Simulation summary

According to rev-vdW-DF2, Sb4SeSTe4 [Pm] has a formation enthalpy of -0.16 eV per atom.
At the rev-vdW-DF2 level, CoIrNi$_{4}$Zn$_{2}$C$_{2}$ [I4/mmm, tetragonal] (remark: doubtful: it includes the strain energy of another functional's geometry) shows a formation enthalpy of -0.04 eV per atom.
According to DFT-HSE06, HfMoS$_{2}$Te$_{2}$ [P-6m2, hexagonal] (remark: doubtful: it includes the strain energy of another functional's geometry) has a formation enthalpy of -0.63 eV per atom.
At the DFT (LDA) level, Cu$_{2}$HPTe$_{4}$ [P1, triclinic] (remark: doubtful) shows a formation enthalpy of 0.18 eV per atom.
At the DFT-HSE06 level, InSbSe$_{2}$ [C2/c, monoclinic] (remark: doubtful: it includes the strain energy of another functional's geometry) shows a formation enthalpy of -0.27 eV per atom.
According to DFT-r2SCAN, MgGaB$_{4}$ [Immm, orthorhombic] has a formation enthalpy of 0.07 eV per atom.
At the BEEF-vdW level, KHBr2 [R-3m] shows a formation enthalpy of -1.11 eV per atom.
At the WC level, Cs$_{2}$Mg$_{2}$Zn$_{6}$As$_{3}$P$_{3}$ [C2, monoclinic] (C2 order with 73% unlike pairs) (remark: doubtful: it includes the strain energy of another functional's geometry) shows a formation enthalpy of -0.38 eV per atom.
According to DFT-r2SCAN, Sr2CoAl2O6 [C2/m] has a formation enthalpy of -2.58 eV per atom.
At the DFT-PBEsol level, In$_{3}$Al$_{4}$As$_{6}$Sb [Imm2, orthorhombic] shows a formation enthalpy of -0.27 eV per atom.
At the SCAN level, BaPb$_{2}$ [P6/mmm, hexagonal] (remark: doubtful: it includes the strain energy of another functional's geometry) shows a formation enthalpy of -0.65 eV per atom.
According to r2SCAN+D4, Mg$_{2}$ZnAl [P6$_{3}$/mmc, hexagonal] (remark: doubtful: it includes the strain energy of another functional's geometry) has a formation enthalpy of 0.05 eV per atom.
According to DFT (LDA), MgHg$_{2}$ZnTe$_{4}$ [R3m, rhombohedral] (remark: doubtful: it includes the strain energy of another functional's geometry) has a formation enthalpy of -0.26 eV per atom.
At the MACE-MPA-0 (machine-learned potential) level, Ga$_{3}$AlN$_{2}$As$_{2}$ [P3m1, trigonal] shows a formation enthalpy of -0.30 eV per atom.
According to SevenNet-0 (machine-learned potential), Li$_{2}$Ga$_{2}$O$_{3}$Te [C2, monoclinic] has a formation enthalpy of -1.57 eV per atom.
At the OFR2 level, Ge$_{5}$Si$_{4}$C [Imm2, orthorhombic] (remark: doubtful: it includes the strain energy of another functional's geometry) shows a formation enthalpy of 0.20 eV per atom.
At the PET-MAD-S 1.6 (machine-learned potential) level, LaZnGa [P6$_{3}$mc, hexagonal] shows a formation enthalpy of -0.64 eV per atom.
At the DFT-r2SCAN level, Fe2Sn [P-3m1] (spins ferromagnetic) (remark: doubtful: it includes the strain energy of another functional's geometry) shows a formation enthalpy of 0.27 eV per atom.
At the MACE-MPA-0 (machine-learned potential) level, Ga$_{5}$B$_{3}$N$_{7}$Sb [P3m1, trigonal] (remark: doubtful: it includes the strain energy of another functional's geometry) shows a formation enthalpy of -0.29 eV per atom.
According to DFT (LDA), In$_{2}$O$_{2}$Te [I4/mmm, tetragonal] (remark: doubtful: it includes the strain energy of another functional's geometry) has a formation enthalpy of -1.09 eV per atom.
At the MACE-MPA-0 (machine-learned potential) level, BiNbO4 [P2/c] shows a formation enthalpy of -2.24 eV per atom.
At the DFT-r2SCAN level, AuHgGa2 [Cmcm] shows a formation enthalpy of -0.02 eV per atom.
At the DFT-r2SCAN level, Sc$_{4}$TiAsTe$_{2}$ [P2/m, monoclinic] (remark: not the ground state) shows a formation enthalpy of -0.79 eV per atom.
At the AM05 level, Ba$_{4}$Pd$_{4}$Li$_{3}$AuZn$_{4}$ [R3m, rhombohedral] (remark: doubtful: it includes the strain energy of another functional's geometry) shows a formation enthalpy of -0.39 eV per atom.